DFT results

## trigonal AcPdTeO₆ (#163)
HSE results
largest magnitude of the magnetisation integrated over one Pd-centred atomic sphere: 0.58 Bohr magnetons

## Ag5CrBr8 (Cmmm)
r2SCAN+U+rVV10 results
mean Bader atomic volume of silver: 19.9 Å3
mean Bader atomic volume of chromium: 10.3 Å3
mean Bader atomic volume of bromine: 31.2 Å3